DFT results

AlN (space group F-43m), in tension along [100], other stresses relaxed by RPBE => σ_true at 15% tensile strain 36.8 GPa, σ_true at 17.5% tensile strain 43.6 GPa, σ_true at 20% tensile strain 50.1 GPa
Mo (space group Im-3m, no. 229), ordered alloy with Bi substituting for 1 of 16 Mo atoms, Mo15Bi (Pm-3m), neutral cell, [100] uniaxial tension with lateral and shear stresses relaxed by PBEsol => σ_true at 1% tensile strain 2.95 GPa, σ_true at 2.5% tensile strain 6.98 GPa, σ_true at 5% tensile strain 12.7 GPa, σ_true at 7.5% tensile strain 17.1 GPa, σ_true at 10% tensile strain 19.8 GPa, σ_true at 12.5% tensile strain 20.9 GPa
CoSi (space group P213, no. 198), B20 structure, uniaxial tension along [111] by r2SCAN => σ_true at 15% tensile strain 29.9 GPa, σ_true at 17.5% tensile strain 31.7 GPa, σ_true at 20% tensile strain 32.7 GPa, σ_true at 22.5% tensile strain 33.3 GPa, σ_true at 25% tensile strain 33.4 GPa, σ_true at 27.5% tensile strain 33.1 GPa
MgAl2O4 (space group Fd-3m, no. 227), spinel, [100] tension, all other stress components relaxed by r2SCAN => σ_true at 1% tensile strain 1.74 GPa, σ_true at 2.5% tensile strain 4.46 GPa, σ_true at 5% tensile strain 9.07 GPa, σ_true at 7.5% tensile strain 13.6 GPa, σ_true at 10% tensile strain 17.5 GPa, σ_true at 12.5% tensile strain 20.9 GPa
CuZn (space group Pm-3m, no. 221), tensile loading in the [100] direction, uniaxial stress state by r2SCAN (remark: so low a stress is rough, and there may be a later peak) => σ_true at 1% tensile strain 0.23 GPa, σ_true at 2.5% tensile strain 0.64 GPa, σ_true at 3.1% tensile strain 0.76 GPa, σ_true at 3.8% tensile strain 0.86 GPa, σ_true at 4.4% tensile strain 0.85 GPa, σ_true at 5% tensile strain 0.77 GPa
ZrO2 (space group Pca21), polar orthorhombic structure, axes b < c < a, in tension along [100], other stresses relaxed by RPBE => σ_true at 1% tensile strain 1.58 GPa, σ_true at 1.38% tensile strain 1.98 GPa, σ_true at 1.75% tensile strain 2.24 GPa, σ_true at 2.1% tensile strain 2.28 GPa
Mo5Si3 (space group I4/mcm, no. 140), structure type W5Si3, tensile axis ∥ [110], other σij = 0 by r2SCAN => σ_true at 1% tensile strain 3.68 GPa, σ_true at 2.5% tensile strain 8.62 GPa, σ_true at 5% tensile strain 15.5 GPa, σ_true at 7.5% tensile strain 20.5 GPa, σ_true at 10% tensile strain 24.1 GPa
HfN (space group Fm-3m, no. 225), tensile loading in the [110] direction, uniaxial stress state by r2SCAN => σ_true at 15% tensile strain 39.8 GPa, σ_true at 17.5% tensile strain 42.6 GPa
TiSi2 (space group Cmcm, no. 63), C49, axes ordered a < c < b, [100] uniaxial tension, transverse and shear stresses relaxed by RPBE => σ_true at 1% tensile strain 2.10 GPa, σ_true at 2.5% tensile strain 5.05 GPa, σ_true at 5% tensile strain 9.45 GPa, σ_true at 7.5% tensile strain 13.2 GPa, σ_true at 10% tensile strain 16.3 GPa, σ_true at 12.5% tensile strain 18.6 GPa
Co (space group P63/mmc), in tension along [2-1-10], other stresses relaxed by r2SCAN => σ_true at 1% tensile strain 1.58 GPa, σ_true at 1.75% tensile strain 2.56 GPa, σ_true at 2.1% tensile strain 2.92 GPa, σ_true at 2.5% tensile strain 3.25 GPa, σ_true at 3.1% tensile strain 3.34 GPa
TaAl3 (space group I4/mmm, no. 139), D0₂₂ structure, uniaxial strain normal to (001), lateral dimensions fixed by RPBE => σ_true at 1.2% tensile strain 3.11 GPa, σ_true at 3% tensile strain 7.36 GPa, σ_true at 6% tensile strain 13.4 GPa, σ_true at 9% tensile strain 18.3 GPa, σ_true at 12% tensile strain 22.0 GPa, σ_true at 15% tensile strain 24.7 GPa
ZnO (space group P63mc), wurtzite structure, under a constant hydrostatic tension of 2 GPa, in tension along [0001], other stresses relaxed, stress and strain counted from the hydrostatic state by PBEsol => σ_true at 15% tensile strain 23.8 GPa, σ_true at 15.6% tensile strain 23.8 GPa, σ_true at 15.9% tensile strain 23.8 GPa, σ_true at 16.2% tensile strain 22.9 GPa, σ_true at 17.5% tensile strain 3.32 GPa